{"formula": "ZB ZnS containing 16.7% magnesium (cation basis)", "case": "fully relaxed, single Zn40Mg8S48 SQS", "xc": "PBEsol", "remark": "not checked against measurements", "energy relative to the wurtzite phase [meV per formula unit]": -2.2}
{"formula": "zinc blende ZnO with Zr on 4.17% of the cation sites and compensating vacancies on 4.17% of the cation sites", "case": "stress-free, one quasi-random Zn44Zr2O48 cell", "xc": "r2SCAN", "remark": "not checked against measurements", "energy relative to the wurtzite phase [meV per formula unit]": 3.2}
{"formula": "B3-type AlN with cation-site occupancies of 25% Ca and 25% Sn", "case": "fully relaxed, single Al24Ca12Sn12N48 SQS", "xc": "LDA", "remark": "not checked against measurements", "energy relative to the wurtzite phase [meV per formula unit]": 69.1}
{"formula": "GaN with dual cation substitution by Zn (25%) and Ge (25%) in the layered-hexagonal (h-BN-type) phase, layers held planar", "case": "fully relaxed, single Ga24Zn12Ge12N48 SQS", "xc": "HSE06 on r²SCAN+rVV10 geometries", "remark": "not checked against measurements", "energy relative to the wurtzite phase [meV per formula unit]": 461.4}
{"formula": "AlN with dual cation substitution by Be (8.33%) and Ti (8.33%) in the layered-hexagonal (h-BN-type) phase, layers held planar", "case": "fully relaxed, single Al40Be4Ti4N48 SQS", "xc": "HSE06 on r²SCAN+rVV10 geometries", "remark": "not checked against measurements", "energy relative to the wurtzite phase [meV per formula unit]": 158.1}
{"formula": "AlN with dual cation substitution by Ca (4.17%) and Ge (4.17%) in the layered-hexagonal (h-BN-type) phase, layers held planar", "case": "fully relaxed, single Al44Ca2Ge2N48 SQS", "xc": "LDA", "remark": "not checked against measurements", "energy relative to the wurtzite phase [meV per formula unit]": 201.2}
{"formula": "B3-type ZnO with cation-site occupancies of 16.7% Li and 16.7% Ga", "case": "fully relaxed, single Zn32Li8Ga8O48 SQS", "xc": "r²SCAN+rVV10", "remark": "not checked against measurements", "energy relative to the wurtzite phase [meV per formula unit]": -1.8}
{"formula": "B3-type AlN with cation-site occupancies of 37.5% Mg and 12.5% Mo", "case": "fully relaxed, single Al24Mg18Mo6N48 SQS", "xc": "LDA", "remark": "not checked against measurements; an electronic state is unsure; a structure has almost no gap, so the k-mesh may be too coarse", "energy relative to the wurtzite phase [meV per formula unit]": 10.3}
{"formula": "layered hexagonal (held flat) Zn0.67Mg0.33O with Na on 8.33% of the cation sites and compensating vacancies on 4.17% of the O sites", "case": "stress-free, one quasi-random Zn28Mg16Na4O46 cell", "xc": "LDA", "remark": "not checked against measurements", "energy relative to the wurtzite phase [meV per formula unit]": 39.0}
{"formula": "h-BN-like Zn0.67Mg0.33O with 12.5% Sc and 6.25% compensating vacancies on the cation sublattice, constrained to be planar", "case": "fully relaxed, single Zn23Mg16Sc6O48 SQS", "xc": "LDA", "remark": "not checked against measurements", "energy relative to the wurtzite phase [meV per formula unit]": -14.3}
{"formula": "AlN with dual cation substitution by Sr (8.33%) and Sn (8.33%) in the layered-hexagonal (h-BN-type) phase, layers held planar", "case": "fully relaxed, single Al40Sr4Sn4N48 SQS", "xc": "LDA", "remark": "not checked against measurements", "energy relative to the wurtzite phase [meV per formula unit]": 265.4}
{"formula": "ZB AlN containing 25% yttrium (cation basis)", "case": "fully relaxed, single Al36Y12N48 SQS", "xc": "LDA", "remark": "not checked against measurements", "energy relative to the wurtzite phase [meV per formula unit]": -50.3}
{"formula": "rock salt ZnO with S on 2.08% of the anion sites", "case": "no external stress, supercell composition Zn48O47S", "xc": "r²SCAN+rVV10", "remark": "this method missed its lab check", "energy relative to the wurtzite phase [meV per formula unit]": 173.3}
{"formula": "Al0.67Sc0.33N:Si,C (layered hexagonal, planarity enforced, Si = 2.08% of cations, C = 2.08% of anions)", "case": "fully relaxed, single Al31Sc16SiCN47 SQS", "xc": "HSE06 on r²SCAN+rVV10 geometries", "remark": "not checked against measurements", "energy relative to the wurtzite phase [meV per formula unit]": 89.6}
{"formula": "Al0.75Sc0.25N:Hf,C (layered hexagonal, planarity enforced, Hf = 4.17% of cations, C = 4.17% of anions)", "case": "fully relaxed, single Al34Sc12Hf2C2N46 SQS", "xc": "PBEsol", "remark": "not checked against measurements", "energy relative to the wurtzite phase [meV per formula unit]": 67.1}
{"formula": "B3-type GaN with cation-site occupancies of 4.17% Be and 4.17% Sn", "case": "fully relaxed, single Ga44Be2Sn2N48 SQS", "xc": "r²SCAN+rVV10", "remark": "not checked against measurements", "energy relative to the wurtzite phase [meV per formula unit]": 20.9}
{"formula": "zinc blende AlN with B on 8.33% of the cation sites and Gd on 8.33% of the cation sites", "case": "stress-free, one quasi-random Al40B4Gd4N48 cell", "xc": "LDA", "remark": "not checked against measurements", "energy relative to the wurtzite phase [meV per formula unit]": 44.7}
{"formula": "B3-type AlN with cation-site occupancies of 4.17% Li and 4.17% P", "case": "fully relaxed, single Al44Li2P2N48 SQS", "xc": "r²SCAN+rVV10", "remark": "not checked against measurements", "energy relative to the wurtzite phase [meV per formula unit]": 76.7}